Calculated properties

compound & symmetry & case & functional & remark & result \\
\hline
Zn3PoO6 & R3 & - & r²SCAN & - & density 7.35 g/cm³; energy above competing phases 74 meV/atom; cohesive energy 3.60 eV/atom \\
TaMn$_2$C$_2$ & R$\bar{3}$m & - & r²SCAN & - & largest atomic moment 2.39 μB; magnetisation 1.04 T; size of the spin polarisation at Fermi level 1 %; lead of parallel spins over the best other order 6 meV per magnetic atom \\
Mn2Sc2Se5 & C2/m & - & r2SCAN+rVV10 & - & calculated least direct gap 0.77 eV \\
Ca3Zn2O5 & Pmn21 & - & r²SCAN & - & energy of formation -2.57 eV/atom \\
Ta$_4$H$_3$(211) slab & I$\bar{4}$3d & - & r²SCAN & - & surface energy 2.18 J/m2 \\
AlGe$_5$Bi$_2$ & P1 & - & r2SCAN+rVV10 & - & net moment 0.00 μB/atom \\
LaYNiS$_5$ & C2/m & - & r2SCAN+rVV10 & - & volume 20.6 Å³/atom \\
Mg$_3$IrO$_6$(01$\bar{1}$5) slab & R3 & - & r²SCAN & may be polar & surface energy 1.53 J/m2 \\
Zr$_2$Ir$_5$AlB$_2$ & P4/mbm & - & r²SCAN & - & bulk modulus 260 GPa \\
Ba$_2$GeS$_4$ & Pnma & - & HSE06 & - & calculated least direct gap 3.38 eV \\
FePdSb$_4$ & P2/m & - & r2SCAN+rVV10 & - & density 8.32 g/cm³; energy above competing phases 31 meV/atom; cohesive energy 3.58 eV/atom; states at Fermi level 0.19 per eV per atom \\
TiSn3Sb5 & P-62m & - & r2SCAN+rVV10 & - & density 7.12 g/cm³; energy above competing phases 201 meV/atom; cohesive energy 3.21 eV/atom; states at Fermi level 0.53 per eV per atom \\
CuMnSiO4 & Pnma & - & r2SCAN+U & - & bulk modulus 103 GPa \\
Ru2VO4F2 & Pbcn & - & r2SCAN+U & - & density 6.01 g/cm³; energy above competing phases 99 meV/atom; states at Fermi level 0.38 per eV per atom \\
PbCuF$_4$ & I4/mcm & - & r2SCAN+U & - & largest atomic moment 0.78 μB; magnetisation 0.00 T; lead of parallel spins over the best other order -1 meV per magnetic atom \\
AgCuFeCrO$_4$ & P2/m & - & r2SCAN+U & - & energy of formation -1.46 eV/atom \\
In$_2$Ge$_2$Te$_5$ & P312 & - & r2SCAN+rVV10 & - & volume 32.1 Å³/atom \\
LiCoO2 & Pna21 & - & r2SCAN+U & - & net moment 0.00 μB/atom \\
AgAlTi2O6 & Pm & - & r²SCAN & - & energy of formation -2.82 eV/atom \\
LuCo(BO$_3$)$_2$ & R$\bar{3}$ & - & r2SCAN+U & - & volume 9.5 Å³/atom \\
ScNbFe$_3$Ni & R3m & - & revTPSS & - & volume 13.0 Å³/atom \\
TaFe$_6$P$_4$(10$\bar{1}$0) slab & P$\bar{6}$m2 & - & r²SCAN & - & surface energy 1.89 J/m2 \\
W$_2$CrCu$_3$ & P1 & - & r²SCAN & - & density 12.58 g/cm³; energy above competing phases 87 meV/atom; cohesive energy 5.10 eV/atom; states at Fermi level 0.33 per eV per atom \\
V25O32 & P1 & - & r2SCAN+U & - & net moment 0.00 μB/atom \\
CoAlBO$_4$ & Pnma & - & r2SCAN+U & - & largest atomic moment 2.61 μB; magnetisation 0.00 T; lead of parallel spins over the best other order -2 meV per magnetic atom \\
KCuS & Cmcm & - & HSE06 & - & calculated least direct gap 2.67 eV \\
NaZnBi & P4/nmm & - & r2SCAN+rVV10 & - & energy of formation -0.26 eV/atom \\
Sr2MgAlN3 & P21/c & - & r²SCAN & - & volume 15.0 Å³/atom \\
WCoNi$_2$ & Pmmn & - & r²SCAN & - & largest atomic moment 1.34 μB; magnetisation 0.00 T; size of the spin polarisation at Fermi level 0.00 %; lead of parallel spins over the best other order -71 meV per magnetic atom \\
Rb2SrBeH6 & P21/m & - & r²SCAN & - & density 2.67 g/cm³; energy above competing phases 77 meV/atom; cohesive energy 2.49 eV/atom \\
Mg$_2$ZrCr & P4/nmm & - & r²SCAN & - & density 3.93 g/cm³; energy above competing phases 25 meV/atom; cohesive energy 3.14 eV/atom; states at Fermi level 0.41 per eV per atom \\
Ga$_2$S$_5$ & P2$_1$ & no spin & r2SCAN+rVV10 & - & energy of formation -0.53 eV/atom \\